Computed values

Zr$_5$TlB$_8$Bi (P3m1); r2SCAN+rVV10; Wulff-averaged surface energy 0.72 J/m^2; dominant facet family's share of the equilibrium crystal shape (ECS) area 81 %; particle flatness (Wulff model) 7.78; elongation of the Wulff shape 1; sphericity of the Wulff shape 0.50; 5 nm particle formation energy -0.725 eV atom⁻¹
Rb$_2$NaRuBr$_6$ (I4/m); r2SCAN+rVV10; Wulff-averaged surface energy 0.29 J/m^2; dominant facet family's share of the equilibrium crystal shape (ECS) area 36 %; particle flatness (Wulff model) 1; elongation of the Wulff shape 1.04; sphericity of the Wulff shape 0.95; 5 nm particle formation energy -1.241 eV atom⁻¹
yttrium orthoborate (R-3c); r²SCAN; Wulff-averaged surface energy 0.98 J/m^2; dominant facet family's share of the equilibrium crystal shape (ECS) area 77 %; particle flatness (Wulff model) 1.26; elongation of the Wulff shape 1; sphericity of the Wulff shape 0.87; 5 nm particle formation energy -3.244 eV atom⁻¹
Mg$_{26}$O$_{25}$ (Pmmm); r²SCAN; Wulff-averaged surface energy 0.21 J/m^2; dominant facet family's share of the equilibrium crystal shape (ECS) area 86 %; particle flatness (Wulff model) 12.67; elongation of the Wulff shape 1; sphericity of the Wulff shape 0.38
tribarium silicate (I4/mcm); r²SCAN; Wulff-averaged surface energy 0.79 J/m^2; dominant facet family's share of the equilibrium crystal shape (ECS) area 56 %; particle flatness (Wulff model) 1; elongation of the Wulff shape 1.05; sphericity of the Wulff shape 0.92; 5 nm particle formation energy -3.050 eV atom⁻¹
Hf$_2$CN (Fd-3m), face: (5 1 1); r²SCAN; Wulff-averaged surface energy 1.77 J/m^2; particle flatness (Wulff model) 1; elongation of the Wulff shape 1; 5 nm particle formation energy -1.362 eV atom⁻¹; area fraction of {511} facets in the Wulff shape 0.0 %
Ti4AlSnB3N (P-6m2); r²SCAN; Wulff-averaged surface energy 0.73 J/m^2; dominant facet family's share of the equilibrium crystal shape (ECS) area 79 %; particle flatness (Wulff model) 6.85; elongation of the Wulff shape 1; 5 nm particle formation energy -0.872 eV atom⁻¹
K$_2$Th$_2$O$_5$ (C2/m); r²SCAN; Wulff-averaged surface energy 0.53 J/m^2; dominant facet family's share of the equilibrium crystal shape (ECS) area 35 %; particle flatness (Wulff model) 1.87; elongation of the Wulff shape 1.04; sphericity of the Wulff shape 0.83; 5 nm particle formation energy -3.068 eV atom⁻¹
Hf$_4$Ta$_2$TlPbB$_8$ (Pmm2); r²SCAN; Wulff-averaged surface energy 0.74 J/m^2; dominant facet family's share of the equilibrium crystal shape (ECS) area 78 %; particle flatness (Wulff model) 6.66; elongation of the Wulff shape 1.11; sphericity of the Wulff shape 0.53; 5 nm particle formation energy -0.612 eV atom⁻¹
Ba2PtZnC6 (P-6m2); r2SCAN+rVV10; Wulff-averaged surface energy 1.13 J/m^2; dominant facet family's share of the equilibrium crystal shape (ECS) area 44 %; particle flatness (Wulff model) 2.52; elongation of the Wulff shape 1; sphericity of the Wulff shape 0.82; 5 nm particle formation energy -0.174 eV atom⁻¹
AlB2-type calcium diboride, face: (0 0 1); r2SCAN+rVV10 (remark: with most of the surface rearranged); Wulff-averaged surface energy 1.15 J/m^2; dominant facet family's share of the equilibrium crystal shape (ECS) area 63 %; particle flatness (Wulff model) 1; elongation of the Wulff shape 1.54; sphericity of the Wulff shape 0.93; 5 nm particle formation energy -0.113 eV atom⁻¹
NaZn$_5$S$_5$I (Pca2$_1$); r2SCAN+rVV10; Wulff-averaged surface energy 0.39 J/m^2; dominant facet family's share of the equilibrium crystal shape (ECS) area 58 %; particle flatness (Wulff model) 2.25; 5 nm particle formation energy -0.936 eV atom⁻¹
Rb$_2$Ba$_3$Ag$_{18}$ (R-3m); r2SCAN+rVV10; Wulff-averaged surface energy 0.34 J/m^2; dominant facet family's share of the equilibrium crystal shape (ECS) area 69 %; particle flatness (Wulff model) 4.09; elongation of the Wulff shape 1; sphericity of the Wulff shape 0.66; 5 nm particle formation energy 0.019 eV atom⁻¹
K$_2$Pd$_5$AlAs$_2$ (I4/mmm); r²SCAN; Wulff-averaged surface energy 0.20 J/m^2; dominant facet family's share of the equilibrium crystal shape (ECS) area 83 %; particle flatness (Wulff model) 9.05; elongation of the Wulff shape 1; sphericity of the Wulff shape 0.46
CaY$_3$Si$_4$ (Pmmn); r²SCAN; Wulff-averaged surface energy 0.84 J/m^2; dominant facet family's share of the equilibrium crystal shape (ECS) area 45 %; particle flatness (Wulff model) 1.66; elongation of the Wulff shape 1.23; sphericity of the Wulff shape 0.82; 5 nm particle formation energy -0.656 eV atom⁻¹
Fe4BeAs2 (I4/mcm); r²SCAN; Wulff-averaged surface energy 0.92 J/m^2; dominant facet family's share of the equilibrium crystal shape (ECS) area 69 %; particle flatness (Wulff model) 1; elongation of the Wulff shape 1.72; sphericity of the Wulff shape 0.84; 5 nm particle formation energy 0.013 eV atom⁻¹
CsMgAlS$_3$ (C222$_1$); r2SCAN+rVV10; Wulff-averaged surface energy 0.23 J/m^2; dominant facet family's share of the equilibrium crystal shape (ECS) area 66 %; particle flatness (Wulff model) 1.11; elongation of the Wulff shape 3.06; sphericity of the Wulff shape 0.75; 5 nm particle formation energy -1.394 eV atom⁻¹
NaCa$_4$Hg$_2$TlC$_{16}$ (P-3m1); r2SCAN+rVV10; Wulff-averaged surface energy 0.74 J/m^2; dominant facet family's share of the equilibrium crystal shape (ECS) area 68 %; particle flatness (Wulff model) 4.52; elongation of the Wulff shape 1
SnB$_3$O$_6$ (Pa-3); r²SCAN (remark: with most of the surface rearranged); Wulff-averaged surface energy 0.30 J/m^2; dominant facet family's share of the equilibrium crystal shape (ECS) area 100 %; particle flatness (Wulff model) 1; elongation of the Wulff shape 1; sphericity of the Wulff shape 0.85; 5 nm particle formation energy -2.201 eV atom⁻¹
Tl2NpO4 (I4/mmm); r²SCAN; Wulff-averaged surface energy 0.22 J/m^2; dominant facet family's share of the equilibrium crystal shape (ECS) area 71 %; particle flatness (Wulff model) 4.82; elongation of the Wulff shape 1; 5 nm particle formation energy -2.080 eV atom⁻¹
SbP$_4$ (C2/m); r2SCAN+rVV10 (remark: with most of the surface rearranged); Wulff-averaged surface energy 0.37 J/m^2; dominant facet family's share of the equilibrium crystal shape (ECS) area 35 %; particle flatness (Wulff model) 1.86; elongation of the Wulff shape 1.65; sphericity of the Wulff shape 0.78; 5 nm particle formation energy 0.132 eV atom⁻¹
Ba3Y2O6 (Cmce); r²SCAN; Wulff-averaged surface energy 0.71 J/m^2; dominant facet family's share of the equilibrium crystal shape (ECS) area 41 %; particle flatness (Wulff model) 1.32; elongation of the Wulff shape 1.14; 5 nm particle formation energy -3.115 eV atom⁻¹
BaRuO$_4$ (P2$_1$/c); r²SCAN; Wulff-averaged surface energy 0.35 J/m^2; dominant facet family's share of the equilibrium crystal shape (ECS) area 37 %; particle flatness (Wulff model) 1.02; elongation of the Wulff shape 1.32; sphericity of the Wulff shape 0.87; 5 nm particle formation energy -1.759 eV atom⁻¹
HfO2 (C2/m); r²SCAN; Wulff-averaged surface energy 1.00 J/m^2; dominant facet family's share of the equilibrium crystal shape (ECS) area 35 %; particle flatness (Wulff model) 1.16; elongation of the Wulff shape 1.24; sphericity of the Wulff shape 0.86; 5 nm particle formation energy -3.593 eV atom⁻¹